Calculated properties

Within r2SCAN+D3(BJ), N (space group Immm, no. 71) (at 3 GPa) (remark: doubtful: two programs disagree under rev-vdW-DF2) is found to have a volume of 14.8 Å³/atom. Within DFT-PBEsol, CrTa$_{11}$ (space group Cmmm, no. 65) (at 4 GPa) is found to have a volume of 16.9 Å³/atom.